- VPd3 (Pm-3m), +2.25% uniaxial strain along [111]: DFT-r2SCAN (remark: not the ground state; doubtful) D(E) averaged from about 0.2 eV below to about 0.2 eV above E_F 0.880 states/eV per atom, spin polarisation in the vicinity of the Fermi level 57.80 %, E(ε) − E(0) 6.486 meV atom⁻¹, stress along the uniaxial loading direction (positive for tension) 6.001 GPa
- BaLaAg2Sb2 (No. 164), on the lattice of BaLaPd2Sb2: rSCAN D(E) averaged from about 0.2 eV below to about 0.2 eV above E_F 0.488 states/eV per atom
- MgSc2Rh (No. 99), at 6 GPa: revTPSS (remark: doubtful: the cell isn't fully relaxed) D(E) averaged from about 0.2 eV below to about 0.2 eV above E_F 1.349 states/eV per atom, mean magnitude of the group velocity on the Fermi surface 1.767 10⁵ m/s, maximum atom-resolved spin moment 0.002 Bohr magnetons
- VSnS3Se (No. 6): SCAN D(E) averaged from about 0.2 eV below to about 0.2 eV above E_F 0.304 states/eV per atom, spin polarisation in the vicinity of the Fermi level 75.37 %, maximum atom-resolved spin moment 1.255 Bohr magnetons
- W4CuAl3 (P3m1): DFT-HSE06 D(E) averaged from about 0.2 eV below to about 0.2 eV above E_F 0.454 states/eV per atom
- TiTaP (No. 59), on the lattice of TiVP: MS-B86bl D(E) averaged from about 0.2 eV below to about 0.2 eV above E_F 0.446 states/eV per atom
- NbV2N (No. 12): WC D(E) averaged from about 0.2 eV below to about 0.2 eV above E_F 0.662 states/eV per atom, mean magnitude of the group velocity on the Fermi surface 3.034 10⁵ m/s
- Ba2Pd (No. 139), on the lattice of Sr2Pd: DFT-HSE06 D(E) averaged from about 0.2 eV below to about 0.2 eV above E_F 0.673 states/eV per atom, mean magnitude of the group velocity on the Fermi surface 3.458 10⁵ m/s
- Hf2NbN3 (No. 71): r2SCAN+SOC D(E) averaged from about 0.2 eV below to about 0.2 eV above E_F 0.290 states/eV per atom
- LiAl3 (Cmmm), on the lattice of ZnAl3: DFT (LDA) D(E) averaged from about 0.2 eV below to about 0.2 eV above E_F 0.387 states/eV per atom, mean magnitude of the group velocity on the Fermi surface 10.75 10⁵ m/s
- NbWSi (No. 69), on the lattice of HfWSi: DFT-HSE06 D(E) averaged from about 0.2 eV below to about 0.2 eV above E_F 0.595 states/eV per atom
- ZrHf3C4 (No. 47): optB88-vdW D(E) averaged from about 0.2 eV below to about 0.2 eV above E_F 0.138 states/eV per atom
- LaCu2AsP (No. 107): DFT (LDA) D(E) averaged from about 0.2 eV below to about 0.2 eV above E_F 0.332 states/eV per atom
- Ti2Au (No. 139): DFT-r2SCAN D(E) averaged from about 0.2 eV below to about 0.2 eV above E_F 0.426 states/eV per atom, mean magnitude of the group velocity on the Fermi surface 4.099 10⁵ m/s
- VS2 (vanadium disulfide) (No. 160), -2.4% uniaxial strain along [1-100]: rVV10 D(E) averaged from about 0.2 eV below to about 0.2 eV above E_F 0.461 states/eV per atom, mean magnitude of the group velocity on the Fermi surface 1.671 10⁵ m/s, spin polarisation in the vicinity of the Fermi level -55.04 %, maximum atom-resolved spin moment 0.768 Bohr magnetons, E(ε) − E(0) 4.700 meV atom⁻¹, stress along the uniaxial loading direction (positive for tension) -3.629 GPa
- AgO (P42/mmc): r2SCAN+D4 D(E) averaged from about 0.2 eV below to about 0.2 eV above E_F 0.440 states/eV per atom, mean magnitude of the group velocity on the Fermi surface 3.554 10⁵ m/s
- Hf2CuGa (No. 38): DFT-r2SCAN D(E) averaged from about 0.2 eV below to about 0.2 eV above E_F 0.784 states/eV per atom, mean magnitude of the group velocity on the Fermi surface 3.736 10⁵ m/s, free-carrier plasma energy averaged over all directions 4.422 eV, orientationally averaged ρλ figure of merit 11.07 10⁻¹⁶ Ω m²
- Cd3GeN (No. 221), on the lattice of Mg3GeN: DFT-PBEsol D(E) averaged from about 0.2 eV below to about 0.2 eV above E_F 0.396 states/eV per atom
- SrMgAu2Si2 (No. 164), on the lattice of SrMgCu2Si2: HSEsol D(E) averaged from about 0.2 eV below to about 0.2 eV above E_F 0.288 states/eV per atom
- PdNiGe (No. 129), -1.5% biaxial strain in the (110) plane: HSE12s D(E) averaged from about 0.2 eV below to about 0.2 eV above E_F 0.127 states/eV per atom, E(ε) − E(0) 6.673 meV atom⁻¹, mean in-plane normal stress in the tension-positive convention -5.564 GPa
- HfPdCu4 (No. 216): r2SCAN+SOC D(E) averaged from about 0.2 eV below to about 0.2 eV above E_F 0.443 states/eV per atom
- Cu5Al3 (No. 65), on the lattice of Ag5Al3: DFT-HSE06 D(E) averaged from about 0.2 eV below to about 0.2 eV above E_F 0.235 states/eV per atom
- RuAl3 (No. 59), on the lattice of AgAl3: rSCAN D(E) averaged from about 0.2 eV below to about 0.2 eV above E_F 0.597 states/eV per atom
- NiCu3In2 (No. 164): TM D(E) averaged from about 0.2 eV below to about 0.2 eV above E_F 0.316 states/eV per atom